Simulation summary

AsGa, Sn–vacancy complex (Sn_Ga–V_Ga), charge 0, spin 1, about Cs symmetry, nucleus: As with 4 Ga at 2.45 to 2.48 Å, 4.1 Å from the atom with the most spin, mean of 2 alike | HSE06 hybrid DFT (remark: probably depends on the cell's size; the isotropic part lacks core polarization; in a test radical the isotropic part was over 25% off the all-electron value) | principal ⁷⁵As hyperfine value (smallest in size) -1.76 MHz | principal ⁷⁵As hyperfine value (middle in size) -2.21 MHz | principal ⁷⁵As hyperfine value (largest in size) 26.3 MHz